Simulation summary

a-InGaZnO4 model prepared by cooling at 3 K/ps, Zn atom (bonded to 5 O at 1.92 to 2.29 Å), undefected host, quenched structure no. 2 by HSE06 on r²SCAN geometries (remark: such values missed their lab check; a learned potential made the glass; the sign means little, as η is near 1) -> C_Q(⁶⁷Zn) -25.8 MHz
amorphous indium gallium zinc oxide with an atomic ratio of In:Ga:Zn = 3:1:2, Zn atom (bonded to 4 O at 1.98 to 2.09 Å), undefected host, quenched structure no. 1 by DFT-r2SCAN (remark: such values missed their lab check; a learned potential made the glass) -> C_Q(⁶⁷Zn) 25.2 MHz, asymmetry ηQ of the quadrupole coupling tensor 0.70
amorphous indium gallium zinc oxide with an atomic ratio of In:Ga:Zn = 1:3:6, Zn atom (bonded to 5 O; 2.64 Å from the defect) at interstitial H (charge -1; as a hydroxyl; nearest metals Ga at 2.3 Å, Zn at 2.4 Å, Zn at 2.5 Å, Zn at 2.6 Å and Zn at 2.6 Å) by DFT-r2SCAN (remark: such values missed their lab check; a learned potential made the glass; metals trap two of the electrons, and in HSE06 such forms are almost never as stable as charge +1; includes a lasting rearrangement of the glass; the sign means little, as η is near 1) -> C_Q(⁶⁷Zn) -15.7 MHz, asymmetry ηQ of the quadrupole coupling tensor 0.91
amorphous indium gallium zinc oxide with an atomic ratio of In:Ga:Zn = 1:1:2, Zn atom (bonded to 5 O; 2.59 Å from the defect) at interstitial H (charge +1; as a hydroxyl; nearest metals Ga at 2.4 Å, Zn at 2.6 Å, Zn at 2.8 Å, Ga at 2.8 Å and In at 3.0 Å) by LAK on r²SCAN geometries (remark: such values missed their lab check; a learned potential made the glass) -> C_Q(⁶⁷Zn) -20.7 MHz